Computed values

PBEsol at r2SCAN's lattice run on Si, interstitial B (Bᵢ), C3v-symmetric defect, net charge +1 finished: d_min(B–Si) at the defect (64-atom host supercell, 1 k-point) = 2.043 angstrom
r2SCAN on HSE06 geometries run on alpha-quartz SiO₂, H–Hf defect pair (Hᵢ–Hf_Si), charge 0, spin 1/2, about C1 symmetry, nucleus: O with 2 Si at 1.61 Å, 2.46 Å from the atom with the most spin (remark: this charge is never the stable one; in a test radical the isotropic part was over 25% off the all-electron value) finished: ¹⁷O isotropic hyperfine coupling constant = -18.6 MHz, ¹⁷O dipolar hyperfine coupling T (A∥ = a_iso + 2T) = -3.18 MHz
BEEF-vdW on rescaled rev-vdW-DF2 geometries run on Mo(111) slab with a single Ga-for-Mo substitution at 2.5 Å depth (remark: the same calculation in rev-vdW-DF2 missed its lab check on pure metals) finished: ΔE_sub (Ga from GaH₃(g) − 3/2 H₂(g), Mo to Mo(s)) = -0.95 eV, segregation energy relative to the equivalent site 5.2 Å below the surface (negative if this site is favored) = 0.07 eV
DD-RSH-CAM run on α-Al2O3 (space group R-3c), interstitial Ag (remark: a lower state may be missing; the guest may have taken a host atom's site; the carriers may be the host's own; less sure for a partly filled d or f shell; a charge may not be stable; the host's gap may be too wide; this method missed its lab check) finished: (+3/+4) transition level above the valence band = 0.88 eV, (+3/+4) transition level below the conduction band = 9.10 eV
harmonic transition-state theory on r2SCAN+rVV10//rev-vdW-DF2 run on the reaction cyclo[C(CHCH)CCHCHCH]* → cyclo[C(CHC)CCHCHCH]* + H* on Rh(211) (remark: the same calculation in rev-vdW-DF2 missed its lab check on barriers; the slab's lower magnetic state isn't used) finished: log10(kf/s⁻¹) at 200 °C = 7.9, log10(kf/s⁻¹) at 300 °C = 8.8, log10(kf/s⁻¹) at 400 °C = 9.5, log10 of the backward rate constant in site⁻¹ s⁻¹ at 300 °C and unit coverages = 6.4
dielectric-dependent range-separated hybrid r2SCAN run on Mo substitutional at the S site of freestanding single-layer 2H-MoS₂ finished: stable charge state at midgap Fermi level = 0.00 e, highest stable charge state = 1 e, most negative stable charge state = -1 e
scalar-relativistic r2SCAN run on isolated neutral Ti–Pb diatomic system, lowest electronic state identified finished: splitting between the two lowest-energy electron configurations found (R = 1.8 Å) = 0.33 eV, splitting between the two lowest-energy electron configurations found (R = 2 Å) = 0.03 eV, splitting between the two lowest-energy electron configurations found (R = 2.2 Å) = 0.03 eV, splitting between the two lowest-energy electron configurations found (R = 2.4 Å) = 0.18 eV
DFT-PBEsol run on tetragonal Hf₀.₅Zr₀.₅O₂ (P42/nmc), 0% biaxial strain relative to the polar phase's (111) plane, lowest-energy orientation for this phase, one Hf₁₆Zr₁₆O₆₄ SQS cell (remark: the same calculation in r2SCAN+rVV10 missed its lab check; functionals disagree widely) finished: εr^S (static, mean) = 64.0, out-of-plane static dielectric constant (constant strain, fourfold axis ~55° from the surface normal) = 68.5, smallest principal static relative permittivity, strain-clamped = 18.7, middle eigenvalue of the static dielectric tensor at fixed strain = 77.6, largest principal static dielectric constant at fixed strain = 95.8
scalar-relativistic CCSD(T) run on isolated neutral H–B diatomic system, lowest-lying state found, measured from the free-atom dissociation limit (remark: not checked against measurements) finished: interaction potential at an internuclear distance of 0.6 Å = 11.05 eV, interaction potential at an internuclear distance of 0.7 Å = 4.391 eV, interaction potential at an internuclear distance of 0.8 Å = 0.536 eV, interaction potential at an internuclear distance of 0.9 Å = -1.658 eV, interaction potential at an internuclear distance of 1 Å = -2.849 eV
r2SCAN-D4//ωB97X-D3(BJ) run on intermediate of the gas-phase ligand exchange ScCp2Cl + AlH3 → ScHCp2 + AlH2Cl, S = 0, new bonds formed and old bonds not yet broken (remark: not checked against measurements) finished: H − H(separated reactants) at 298 K = -162.0 kJ mol⁻¹
HSE06 ΔSCF run on Al₂O₃ film on the Al₀.₂₅Ga₀.₇₅N(0001) substrate, O atom (bonded to 3 Al at 1.75 to 1.83 Å; 2.4 Å from the defect's centre; 1.3 Å into the amorphous Al2O3 from the interface at the N face (000-1) of Al0.25Ga0.75N) at an O vacancy (charge 0; 2.9 Å into the amorphous Al2O3 from the interface at the N face (000-1) of Al0.25Ga0.75N) in a stack (remark: atoms' shifts narrowly missed their lab check; one small model of the interface; the glass has partly ordered) finished: XPS binding-energy shift of O 1s from the same atom's defect-free value = -0.11 eV
transition-state theory on r2SCAN+rVV10 run on a-Ta₂O₅ slab with 4.7 surface OH per nm², reaction C5H7O2* + H2 → Hacac + H* at a full inhibitor layer of acetylacetone (enol) (bound by Hacac + OH* → C5H7O2* + H2O; 3.1 per nm²), surface cell area 1.27 nm², p = 10 Pa (remark: this method missed its lab check on layers' densities and losses; one patch of a glass that a learned potential made; the slab has a lower form) finished: log10[k_des(product) (s⁻¹)] at 250 °C = 8.5, log10 of the reaction probability at 250 °C = -17.5
HSE06 on r2SCAN+rVV10 geometries run on layered hexagonal phase of GaN with a boron cation fraction of 8.33%, constrained to stay flat, Ga₄₄B₄N₄₈ SQS supercell, one configuration, coherent with wurtzite (0001) at -2% biaxial strain (remark: not checked against measurements) finished: VBM relative to the wurtzite film's VBM (anion-aligned) = -0.32 eV, bottom of the conduction band relative to that in the wurtzite film after aligning at the anion sites = -0.55 eV
r2SCAN on r2SCAN+rVV10 geometries run on Ru(0001), with a quarter layer of O in hcp hollows (2×2), C atom (bonded to 2 H, C and Ru, and to Ru of the surface) of intact adsorbed (2,4-dimethylpentadienyl)(ethylcyclopentadienyl)ruthenium, coverage 0.99 per nm² finished: Bader atomic charge q(C) in the electronic ground state = -0.30 e, C Bader charge (core-hole state, incl. hole charge) = -1.22 e, adsorbate Bader electron gain in the core-hole state (overstates charge transfer) = 0.60
PBE0-D3(BJ) run on gas-phase reaction YCp2(OSiMe3) → YCp2 + OSiMe3 (remark: not checked against measurements) finished: DH_298 (bond dissociation enthalpy) = 538.5 kJ mol⁻¹, entropy change of the reaction at 298 K and 1 bar = 180 J/(mol K)
DFT-r2SCAN run on amorphous InGaZnO4 (cooled at 3 K/ps), O atom (bonded to 1 Ga and 3 Zn; 3.40 Å from the defect) at an O vacancy holding one H (charge +1; as H on metal; the missing O was bonded to 2 In and 1 Zn; nearest metals Zn at 2.1 Å, In at 2.1 Å, In at 2.1 Å, Ga at 3.0 Å and Zn at 3.5 Å) (remark: such values missed their lab check; a learned potential made the glass; the sign means little, as η is near 1) finished: ¹⁷O QCC (C_Q) = -3.80 MHz, quadrupolar asymmetry = 0.95
PBE0-D3(BJ)//ωB97X-D3(BJ) run on the gas-phase dissociation RhCp(CO)(PMe3) → RhCp(CO) + PMe3 (remark: not checked against measurements; a ground state's spin is unsure) finished: bond strength (BDE, 0 K) = 2.64 eV
rev-vdW-DF2 run on IrH(PF₃)* on Si-terminated IrSi(011) (setting with b < a < c) finished: net Bader charge of the adsorbate = -0.63 e, change in work function due to adsorption of one adsorbate per 1.57 nm² = 0.22 eV, highest harmonic wavenumber of the adsorbate = 2090 cm⁻¹
HSE06 on r2SCAN geometries run on an extra Li atom in amorphous InGaZnO4, charge +1, Fermi level at mid-gap, mean over cells' lowest sites (remark: not checked against measurements; a learned potential made the glass) finished: incorporation energy relative to an isolated Li atom = -5.21 eV
optB88-vdW//r2SCAN+rVV10 run on W(110) (clean surface), reaction BuCCH → C6H9* + H* (by C-H scission; BuCCH = 1-hexyne), in-plane cell area 1.13 nm² (remark: not checked against measurements) finished: ΔE, separated reactants → adsorbed products = -4.40 eV
LAK run on LuAuAl (space group #189), r2SCAN lattice parameters and atomic positions finished: areal ballistic conductance for transport normal to the (0001) plane = 0.544 ×10¹⁵ S/m², areal ballistic conductance for transport normal to the (101̄0) plane = 0.372 ×10¹⁵ S/m², areal ballistic conductance for transport normal to the (112̄0) plane = 0.380 ×10¹⁵ S/m², areal ballistic conductance for transport normal to the (101̄1) plane = 0.551 ×10¹⁵ S/m²
DD-RSH-CAM run on rutile MgF2 (space group P42/mnm), P on Mg's site finished: shortest P–F bond length, q = -1 = 2.07 angstrom, magnitude of the P displacement from its lattice site for defect charge -1 = 0.04 angstrom, shortest P–F bond length, q = -2 = 1.63 angstrom, magnitude of the P displacement from its lattice site for defect charge -2 = 1.29 angstrom, shortest P–F bond length, q = -3 = 1.74 angstrom, magnitude of the P displacement from its lattice site for defect charge -3 = 1.38 angstrom
PBE0-D3(BJ)/SMD//B3LYP-D4 run on aqueous reaction HF + H4O7Si4 (SMILES O[Si]12O[SiH]3O[SiH](O[SiH](O3)O1)O2) → H5FO7Si4 (SMILES O[SiH]1O[SiH]2O[SiH](O1)O[Si](O)(F)O2), undissociated species, c = 1 mol/L, pure H2O as implicit solvent only (remark: checked against only a few measurements; the continuum hydrates HF too weakly) finished: ΔG of reaction (25 °C) = -79.7 kJ mol⁻¹
r2SCAN+rVV10 run on fluorinated monoclinic ZrO2(-111), with 18.0 F per nm², etch step *ZrF5 + *O + HF(g) + HF(g) → *ZrF5-F + *O-H + HF(g) (HF splitting its H-F bond over ZrF5 and O, with a second HF as the proton's relay), A_cell = 1.33 nm² (remark: other bonds change too; the saddle covers only a later part of the step; the surface is metastable, as it has a lower form) finished: change Δp in the outward component of the cell's electric dipole moment from the starting surface to the activated complex = -0.08 e Å